Calculated properties

H₆NiO₃F₃ (space group R3m, no. 160) by HLE17 -> magnetic moment 0.1 μB per atom
BaVO₃ (space group P2₁/m, no. 11), at the lattice parameters of SrVO₃ by AM05+U -> magnetic moment 0.2 μB per atom
FeSi (space group P2₁/c, no. 14), uniaxially strained by +1.6% along [100], zero transverse strain by vdW-DF2 -> magnetic moment 0.4 μB per atom; vs experimental value: unstrained FeSi (phase not stated): saturation moment per atom 0.1 μB (5 K, disordered alloy, per Fe atom, magnetisation measurements)
Mn₂HfMoO₈ (space group Cmmm, no. 65) by HSE12s -> magnetic moment 0.7 μB per atom
Mn3HgS4 (space group Pmm2), on the lattice of Cd3HgS4 by r2SCAN -> magnetic moment 1.9 μB per atom
Fe₃Pd₅ (space group Cmmm, no. 65), AFM, alternating (100) planes by v2-sregTM -> magnetic moment 0.0 μB per atom
ludlamite (H₈Fe₃P₂O₁₂) by PBEsol -> magnetic moment 0.5 μB per atom
ZrMn₂Zn₃ (space group P4/mmm, no. 123) by N12 -> magnetic moment 0.0 μB per atom